{"formula": "tetragonal ThHf3Zr4O16", "sg": "I-4m2, no. 119", "case": "start: r²SCAN, carriers: holes", "xc": "G₀W₀@r²SCAN", "G0W0 hole effective mass along the lightest direction [mₑ]": 3.15, "G0W0 hole effective mass along the heaviest direction [mₑ]": 6.50, "assured DOS mass m_d* for holes from G₀W₀ [mₑ]": 5.85, "G₀W₀ valence-band complexity factor": 1.9, "assured N_v*K* for holes from single-shot GW": 1.9}
{"formula": "trigonal W7Te12S14", "sg": "P3, no. 143", "case": "start: r²SCAN, carriers: holes", "xc": "G₀W₀@r²SCAN", "G0W0 hole effective mass along the lightest direction [mₑ]": 0.61, "G0W0 hole effective mass along the heaviest direction [mₑ]": 7.68, "assured DOS mass m_d* for holes from G₀W₀ [mₑ]": 4.02, "G₀W₀ valence-band complexity factor": 9.8, "assured N_v*K* for holes from single-shot GW": 9.8}
{"formula": "rhombohedral ScGeSe3", "sg": "R-3, no. 148", "case": "start: r²SCAN, carriers: holes", "xc": "G₀W₀@r²SCAN", "G0W0 hole effective mass along the lightest direction [mₑ]": 1.11, "G0W0 hole effective mass along the heaviest direction [mₑ]": 2.00, "assured DOS mass m_d* for holes from G₀W₀ [mₑ]": 1.10, "G₀W₀ valence-band complexity factor": 2.3, "assured N_v*K* for holes from single-shot GW": 1.7}